Calculated properties

Calculations on holes in Bi4Nb2O11 (P-1) with r2SCAN with spin–orbit coupling (remark: The holes are so heavy that they may hop rather than move in bands, which the calculation assumes) yield a thermoelectric power at 900 K and a carrier density of 1e+18 cm⁻³ of 783 uV/K, a thermoelectric power at 900 K and a carrier density of 1e+19 cm⁻³ of 585 uV/K, a thermoelectric power at 900 K and a carrier density of 1e+20 cm⁻³ of 386 uV/K and a thermoelectric power at 900 K and a carrier density of 1e+21 cm⁻³ of 185 uV/K.